Computed values

| formula | symmetry | case | method | remark | result |
|---|---|---|---|---|---|
| HfO2 | - | recoil event initiated on the oxygen sublattice, monoclinic baddeleyite lattice (a < b < c, β = 99°), single 20.6 eV recoil of an atom with 4-fold Hf coordination, simulation box of 192 atoms at 0 K, initial velocity roughly 3° from [001] and 50° from the vector to a bonded neighbor, along a line passing 0.2 Å from the O atom 2.6 Å in front | r²SCAN molecular dynamics | may be off, as a trajectory didn't conserve energy well | kinetic energy of the primary knock-on atom at 314.03 fs 0.02 eV; kinetic energy of the primary knock-on atom at 467.78 fs 0.10 eV; kinetic energy of the primary knock-on atom at 704.02 fs 0.06 eV |
| a single Ir adatom on Ir(111) with Al in a quarter of its top layer | - | - | transition-state theory on r²SCAN+rVV10 | not checked against measurements; the added element's arrangement is assumed | Γ_hop per path in the easiest direction at 25 °C 4.8e+06 s⁻¹; Γ_hop per path in the easiest direction at 100 °C 6.8e+07 s⁻¹; Γ_hop per path in the easiest direction at 250 °C 1.4e+09 s⁻¹; Γ_hop per path in the easiest direction at 400 °C 7.3e+09 s⁻¹ |
| amorphous gallium-zinc oxide (5:1 Ga:Zn) | - | O atom (bonded to 3 Ga; 3.91 Å from the defect) at an O vacancy (charge 0; the missing O was bonded to 3 Ga; nearest metals Ga at 1.6 Å, Ga at 1.6 Å, Ga at 2.3 Å, Ga at 3.3 Å and Ga at 3.7 Å) | HSE06 on r²SCAN geometries | such values missed their lab check; a learned potential made the glass | nuclear quadrupole coupling constant C_Q of ¹⁷O 5.56 MHz |
| δ-ZnCl2(100) | - | reaction Zn* + N2H4(g) → Zn(N2H4)* at a top Zn atom (originally bonded to 4 Cl), 1.82 nm² cell | rev-vdW-DF2//r²SCAN+rVV10 | not checked against measurements | ΔE of ligand uptake -0.81 eV |
| gas-phase reaction Al(CH3CH(CH3)O)(CH3)2 + SiH3NHSiH3 → Al(CH3CH(CH3)O)(N(SiH3)2)(CH3) + CH4 | - | second reactant: a molecular model of an imide bridge; surface modeled: silicon nitride | transition-state theory with Eckart tunneling on ωB97M-V//ωB97X-D3(BJ) | not checked against measurements | log₁₀ of the second-order rate constant (cm³ molecule⁻¹ s⁻¹) in the infinite-pressure limit at 100 °C -19.6; log₁₀ of the second-order rate constant (cm³ molecule⁻¹ s⁻¹) in the infinite-pressure limit at 200 °C -19.0; log₁₀ of the second-order rate constant (cm³ molecule⁻¹ s⁻¹) in the infinite-pressure limit at 300 °C -18.6; log₁₀ of the second-order rate constant (cm³ molecule⁻¹ s⁻¹) in the infinite-pressure limit at 400 °C -18.2 |
| wurtzite AlN | P63mc | B on the Al site, 0 charge state, C_3v configuration | PBEsol at r²SCAN's lattice | - | interatomic distance d_B–N from the defect B, averaged over 4 adjacent N atoms 1.664 Å |
| decomposition of adsorbed SiI3CH3 to adsorbed CH3 and adsorbed SiI3 on the Cu(111) surface | - | - | optB88-vdW//rev-vdW-DF2 | the same calculation in rev-vdW-DF2 missed its lab check; the path may rise further; only an estimate, as no saddle converged; further bonds break past the saddle; the top lies below the separated reactants or products | intrinsic activation energy of the surface step, from the adsorbed reactant 0.02 eV; transition-state level on the energy profile, with the gas-phase reactant as zero -0.92 eV |
| gaseous BMe(NEt2) | - | name: (diethylamido)(methyl)boron | ωB97X-D3(BJ) | - | stockholder (Hirshfeld) charge on B 0.06 e; Hirshfeld charge on the CH₃ ligand -0.07 e; Hirshfeld fragment charge q(NEt2) 0.02 e; Hirshfeld ρ_s(B) 0.75; Hirshfeld spin population of the methyl group 0.12; Hirshfeld spin population of the diethylamido group 0.13 |
| clean Si(001)-2×1, with its top layer of Ge | - | reaction Al (adatom) + Ge (top layer) → Al (top layer) + Ge (adatom) (incorporation of an adatom), 2.36 nm² cell | rev-vdW-DF2//r²SCAN+rVV10 | not checked against measurements; includes a rearrangement of the surface | ΔE of incorporation (negative = energetically favorable) 0.01 eV |
| Si(001)-(2×1)-H surface with the in-plane lattice strained +3.0% from its unstrained value | - | reaction SiCl2(g) + H* → SiHCl2* (insertion in a surface bond) at a surface Si atom, 2.51 nm² simulation cell | transition-state theory on ωB97M-V//r²SCAN+rVV10 | not checked against measurements | log10 r (r in s⁻¹ per free site), from the gas phase at 1 Torr and 400 °C -0.9; log10 r (r in s⁻¹ per free site), from the gas phase at 1 Torr and 600 °C -0.3; log10 r (r in s⁻¹ per free site), from the gas phase at 1 Torr and 800 °C 0.2; log10 r (r in s⁻¹ per free site), from the gas phase at 1 Torr and 1000 °C 0.5; log₁₀ of the first-order rate constant for reaction from the adsorbed state, in s⁻¹, at 400 °C 5.8; log₁₀ of the first-order rate constant for reaction from the adsorbed state, in s⁻¹, at 600 °C 7.3 |
| the asymmetric 26.5° grain boundary (7 -12 4)/(-13 -6 2) (Σ19) in bcc Mo | - | - | r²SCAN + Landauer transport | this method missed its lab check | Sharvin-corrected specific resistance 0.938 fΩ m²; 1 − T̄ for electrons incident from the (7 -12 4) grain (T̄ = mean transmission probability) 52.8 %; 1 − T̄ for electrons incident from the (-13 -6 2) grain (T̄ = mean transmission probability) 53.4 %; G/A (Landauer) 0.5662 ×10¹⁵ S/m² |
| alpha-Al2O3 | R-3c | Re on Al's site | r2SCAN | - | Bader charge on Re for defect charge state q = -2 0.55 e |